* Ta4Mo in I4/m: GGA-PBEsol cell volume per atom 17 Å3/atom
* rock-salt PbSe, -1% isotropic strain within the (110) plane: vdW-DF-cx (remark: without LO-TO splitting) ω_max(Γ) 74 1/cm [experimental value: unstrained PbSe (NaCl type, Fm-3m): zone-centre TO phonon = 44 cm⁻¹ (77 K)]
* MgPt2Al in No. 139: r²SCAN+SOC cell volume per atom 15 Å3/atom
* MgCdPd3Si in R3m, -1.6% uniaxial strain along [1-100]: r2SCAN meta-GGA cell volume per atom 16 Å3/atom